First-principles data

formula  space group  method  mean atomic volume [A^3/atom]
Rb8Rh2O9  P-1  r²SCAN  23
CePd3Al5  Cmcm, #63  r²SCAN  18
Cs3NiO2(O2)  P-1, #2  r²SCAN+U  23
KTlAu2I4  I422, #97  r²SCAN+rVV10  37
TaIrSn  F-43m  r²SCAN  20
Li2BeO2  Ibam, #72  r²SCAN  8
ZrTaAsS  P3m1  GGA-PBE  18
Pb7As6O21Cl2  P63/m, #176  r²SCAN+rVV10  18
NaBiTc2O6  R3, #146  r²SCAN  12
BaSmCuFeO5  P4mm, #99  r²SCAN+U  13
MgTiN2  P2/c, #13  GGA-PBE  10
PaAu2  P6/mmm, #191  r²SCAN  21